First-principles data

We ran r2SCAN on MnSc2O4 (Fd-3m) and found that its incompressibility is 158 GPa.
When VCa3N3 (Cmcm, #63) (ion: Cu, by: interstitial, directions: 1) is calculated with a learned potential (on structures that it relaxed and DFT didn't), the MLFF-predicted migration energy Em of Cu_i along the easiest route is 0.55 eV.
When Rh2HfGd (Fm-3m, #225) is calculated with r2SCAN (remark: the magnetic order is undecided), the magnetic moment is 1.77 μB/atom.
When the (112) face of ZnCdS2 (P-4m2, #115) is calculated with the study of adsorption in HSE06 (starting from r2SCAN+rVV10's structures), the E_ads of CO (HSE06) is -0.20 eV.
We ran r2SCAN on the (151) face of Nb4TiC4 (C2/m, #12) and found that its surface energy γ is 1.98 J m⁻².
We ran r2SCAN+rVV10 on SnTi8 (I4/mmm, #139) (remark: the magnetic order is undecided) and found that its magnetic moment is 0.00 μB/atom.
When a dilute Sn solute in Fe2Co5 (C2/m) is calculated with r2SCAN, the enthalpy of dissolution per Sn atom is 0.90 eV, the Sn solution enthalpy at saturation is 0.90 eV and the Sn solute misfit volume ΔV is 8.4 Å^3.
We ran r2SCAN on Hf5Si4 (P4_12_12, #92) and found that its average energy of a set of vacancies is 2.32 eV.
We ran r2SCAN on Bi2TaLu6 (P-62m, #189) and found that its mass per unit volume is 11.08 g/cc, its decomposition energy ΔEd (compound minus competing phases) is 7 meV per atom, its cohesive energy (E_coh) is 4.68 eV/atom and its total density of states (TDOS) at EF is 0.51 per eV per atom.
We ran r2SCAN on Sn3Pd2 (P6_3/mmc, #194) and found that its magnetic moment is 0.00 μB/atom.
When CdGa4P4S (R3m) is calculated with HSE06+D3, the calculated band gap is 2.33 eV.
We ran r2SCAN on the (111) face of InPdMg (F-43m, #216) (remark: on the Mg side of (111), O next to Mg, H to Pd) and found that its r2SCAN H2O* dissociation barrier is 0.62 eV, its H2O dissociation TS energy (r2SCAN) is -0.135 eV and its final-state energy for H2O dissociation onto adjacent sites (r2SCAN) is -0.91 eV.
When the (100) face of GaZnTi2 (P4/mmm, #123) is calculated with r2SCAN, the surface energy γ is 1.72 J m⁻².
We ran r2SCAN on Ca5Nb4O15 (P-3c1) and found that its self-trapped electron level depth is 0.89 eV, its electron self-trapping energy is 0.37 eV and its electron self-trapping energy at a metal or metalloid site is 0.37 eV.
We ran r2SCAN on AlHf4C2 (Cmcm, #63) and found that its incompressibility is 168 GPa.
We ran HSE06 on Bi2Pb3Te6 (R-3m, #166) (remark: without spin-orbit coupling) and found that its calculated band gap is 1.00 eV.
When the (001) face of PdSc2Ge (P2_1/m, #11) is calculated with r2SCAN, the work function φ is 2.75 eV.
We ran vdW-DF-cx on GaBa (R-3m, #166) and found that its energy barrier for interlayer sliding is 0.51 meV Å⁻² and its interlayer sliding barrier (at the harder gap if there are two) is 0.51 meV Å⁻².
We ran r2SCAN, harmonic on V3Cr2 (I4/mmm) and found that its min. optical phonon freq. at Γ (DFT-r2SCAN, neg. if imag.) is 127 1/cm, its r2SCAN wavenumber of the highest optical mode at Γ excluding the non-analytical term is 292 1/cm, its minimum r2SCAN phonon frequency at cell-doubling zone-boundary points (negative if imaginary) is 52 1/cm, its phonon ω_min (r2SCAN, negative if imaginary, else 0) is 0 1/cm, its highest lattice vibrational frequency from the r2SCAN meta-GGA is 296 1/cm and its phonon DOS centroid (r2SCAN) is 224 1/cm.
We ran r2SCAN on Mg3Ag6Ga (P4mm) and found that its G-modulus is 22 GPa and its elastic modulus is 60 GPa.
When Mn4Y3LaSi4 (P4mm, #99) is calculated with r2SCAN, the mass per unit volume is 5.09 g/cc, the decomposition energy ΔEd (compound minus competing phases) is 12 meV per atom, the cohesive energy (E_coh) is 4.64 eV/atom and the total density of states (TDOS) at EF is 0.42 per eV per atom.
We ran optB86b-vdW on TiGeO3 (R-3, #148) and found that its mass per unit volume is 3.99 g/cc and its decomposition energy ΔEd (compound minus competing phases) is 54 meV per atom.
We ran r2SCAN+rVV10 on In2Sc4N (Cmmm, #65) (remark: the magnetic order is undecided) and found that its magnetic moment is 0.00 μB/atom.
We ran r2SCAN+rVV10 on Sr8As5Te (I-4, #82) and found that its ΔEf is -1.45 eV/atom.
We ran the study of adsorption in HSE06 (starting from r2SCAN's structures) on the (100) face of Li5GeP3 (C2/c, #15) (remark: at this coverage) and found that its H adsorption energy (HSE06) is -0.03 eV and its HSE06 adsorption energy difference ΔE_H* − ΔE_S* is 0.55 eV.
When ReSeS (P-1) is calculated with r2SCAN+rVV10, the cell volume per atom is 19.7 Å^3/atom.
When AsTeSe2 (P1, #1) is calculated with G0W0 with spin-orbit coupling, the calculated band gap is 1.55 eV.
We ran PBEsol on the (201) surface of Y3TaN4 (Cmmm) and found that its work function φ is 1.90 eV.
When interstitial O in Zr5CN4 (R-3m) is calculated with r2SCAN, the binding energy Eb of one inserted O atom is 1.16 eV, the effective volume of one added oxygen atom is 11.4 Å^3 and the change in total magnetization of the cell upon insertion of one O atom is 0.00 μ_B.
We ran r2SCAN on FeB2O4 (C2/c, #15) and found that its ΔEf is -2.20 eV/atom.
We ran r2SCAN on the (0001) face of Co4LiO8 (R-3m, #166) and found that its VBM depth below vacuum is 5.79 eV.
We ran r2SCAN+rVV10 on the (110) face of Ag2SiF6 (C2/m, #12) and found that its electron affinity (semilocal DFT) is 4.43 eV and its semi-local DFT ionization potential (IP) is 7.33 eV.